At the Boltzmann equation in r2SCAN+U level, KFePtO4 [P21/m] (remark: without scattering by spins) shows a lattice thermal conductivity anisotropy κ_max/κ_min at 300 K (r2SCAN+U) of 6, a smallest principal value of the r2SCAN+U lattice thermal conductivity tensor at 300 K of 2.60 W/mK and a Tr(κph)/3 at 300 K from the phonon Boltzmann equation at the r2SCAN+U level of 8.92 W/mK.